First-principles data

- Si (Fd-3m), Cd_Si at the 60° perfect dislocation, Burgers vector 1/2⟨110⟩, line along ⟨110⟩, glide plane (111), core structure: glide set, with a 5/7 ring and its core atoms paired along the line, one defect per 15.4 Å of line: r2SCAN nearest-neighbor distance of Cd at the dislocation core, charge state -1 2.59 Å, Löwdin charge on Cd at the dislocation core in charge state -1 1.23 e, Hirshfeld moment on the Cd atom at the dislocation core (q = -1) 0.13 μB, distance of the lowest-energy site from the dislocation core centre, charge state -1 3.7 Å, excess Voronoi cell volume in the defect-free core at its preferred segregation site (charge state -1) 13.2 %